W2CoAg in Pmm2 (at 6 GPa) was studied in r²SCAN, where its first-shell Ag bond distance (max.) equals 2.844 Å and its (V − V_0)/V_0 equals -2.309 %.
CaPdPO6 in P312, trigonal (-2.4% biaxial strain in the (0001) plane) was studied in HISS (remark: doubtful: the average over energy may be far from the value at the Fermi level itself, and can even change the other way), where its density of states N(E) averaged over approximately E_F ± 0.2 eV equals 0.468 states/eV per atom.